crystal  symmetry  functional  N(E_F) including spin-orbit coupling [per eV per atom]  cohesive energy E_c including the spin-orbit interaction [eV per atom]
Mn3Ir  #123  r2SCAN meta-GGA  0.45  4.28